Simulation summary

CaZn<sub>4</sub>SeTe<sub>4</sub> (Imm2) by r2SCAN+D3(BJ) -> formation energy -0.75 eV per atom
Sn2Si3Ge5 (R3m) by AM05 (remark: doubtful: it includes the strain energy of another functional's geometry) -> formation energy 0.08 eV per atom